cubic yttrium oxide, Fe-vacancy pair (FeY–VY), in the lowest form on its migration path by PBEsol (remark: a rival form or path lies close; the supercell may bias an open shell's anisotropy; not checked against measurements) => algebraically smallest eigenvalue of Pij, the elastic dipole tensor, in the -3 charge state with EF at the valence-band edge (positive if the crystal expands) -1.4 eV, intermediate principal value of the elastic dipole tensor (positive = expansive) for charge state -3, Fermi level at the VBM 2.9 eV, highest principal component of the elastic dipole tensor, P_max (charge state -3, Fermi level at the valence band maximum, positive for expansion of the host) 10.9 eV
amorphous indium-gallium oxide (1:1 In:Ga), O atom (bonded to 2 In and 1 Ga; 3.12 Å from the defect) at an O vacancy (charge 0; the missing O was bonded to 1 In and 2 Ga; nearest metals Ga at 1.5 Å, In at 1.6 Å, Ga at 2.6 Å, Ga at 3.3 Å and In at 3.4 Å) by HSE06 on r²SCAN geometries (remark: such values missed their lab check; a learned potential made the glass) => ¹⁷O quadrupolar coupling constant C_Q 5.15 MHz
lanthanum and vanadium co-doped HfO2, monoclinic P21/c polymorph, 3.12% and 3.12% of cation sites respectively, stress-free, one quasi-random Hf30LaVO64 cell by PBEsol (remark: not checked against measurements) => ΔE relative to the polar Pca2_1 phase -47.3 meV per formula unit
amorphous gallium-zinc oxide (1:2 Ga:Zn), O atom (bonded to 2 Ga and 1 Zn; 2.50 Å from the defect) at an O vacancy (charge +2; the missing O was bonded to 2 Ga and 1 Zn; nearest metals Zn at 2.8 Å, Ga at 2.9 Å, Ga at 3.0 Å, Zn at 3.0 Å and Ga at 3.3 Å) by r2SCAN (remark: not checked against measurements; a learned potential made the glass; includes a lasting rearrangement of the glass; without the cell's charged background, about 0.2 eV higher per unit of positive charge; with the core hole its sign may differ) => O 1s binding energy shift in the initial-state approximation, relative to the O mean in the pristine film -0.34 eV, initial-state O 1s core-level binding energy shift relative to the same atom in the defect-free structure 0.29 eV
α-cristobalite SiO2(101) surface with 4.9 single silanol groups per nm², gain peak (mostly the O-H stretch of hydrogen-bonded OH bonded to Si; the higher in wavenumber of 2 such) in the infrared difference spectrum (after less before, reacting groups only, field normal to the surface, 20 cm-1 line width) of the step Hf-O-H* + ZnEt2 → Hf-O-ZnEt* + C2H6 (earlier: HfCl4 binds at O-H and loses Cl as HCl, then H2O replaces the grafted group's Cl with OH, releasing HCl (three times)), 1.6 nm² cell by r²SCAN+rVV10 (remark: such values missed their lab check in r2SCAN+rVV10; the product may have lower forms) => ν̃_harm 3493 cm^-1
polar orthorhombic (Pca21) HfO2 with V on 12.5% of the cation sites and N on 6.25% of the anion sites, stress-free, one quasi-random Hf28V4O60N4 cell by HSE06 (remark: not checked against measurements) => cell length a 5.332 Å, b-axis length 4.995 Å, c-axis lattice constant 5.062 Å
amorphous gallium-zinc oxide (5:1 Ga:Zn), Ga atom (bonded to 4 O; 3.28 Å from the defect) at interstitial H (charge -1; as H on metal; nearest metals Ga at 1.5 Å, Zn at 2.0 Å, Ga at 3.0 Å, Ga at 3.3 Å and Ga at 3.3 Å) by r2SCAN (remark: such values missed their lab check; a learned potential made the glass; usually not the lowest form at this charge; includes a lasting rearrangement of the glass) => C_Q(⁷¹Ga) 11.6 MHz, EFG asymmetry parameter η 0.33
a-InGaZnO (In:Ga:Zn = 1:2:1), O atom (bonded to 1 In, 1 Ga and 1 Zn at 1.81 to 2.12 Å), defect-free, quenched sample 5 by r2SCAN (remark: such values missed their lab check; a learned potential made the glass) => ¹⁷O quadrupolar coupling constant C_Q 3.97 MHz, EFG asymmetry parameter η 0.61